Simulation summary

- monoclinic ZrO2, O-site Se (Se_{O}), charge 0, on the O site with 3 Zr at 2.05 to 2.16 Å, atom: Zr with 7 O at 2.05 to 2.32 Å and 1 Se at 3.39 Å, 3.4 Å from the defect: HSE06 ΔSCF on r2SCAN geometries (remark: such values missed their lab check, which had only other elements) Zr 3d core-level binding energy shift from the defect-free crystal 0.15 eV